Simulation summary

the reaction Ti(N(CH3)2)2Cl2* → Ti(CH3NCH2)(N(CH3)2)Cl2* + H* on Si-terminated C54-TiSi2(111) precovered with 5.1 I per nm² (1.36 nm² surface supercell) was studied in harmonic transition-state theory on rev-vdW-DF2 (remark: this method missed its lab check on clean surfaces' barriers; may be too fast, as any rise to the separated fragments isn't counted), where its log10 of the rate constant of the forward reaction in s⁻¹ at 200 °C equals -0.1, its log10 of the rate constant of the forward reaction in s⁻¹ at 300 °C equals 2.0, its log10 of the rate constant of the forward reaction in s⁻¹ at 400 °C equals 3.5 and its decadic logarithm of the reactive sticking coefficient at 300 °C in the absence of blocking by the layer equals -10.7.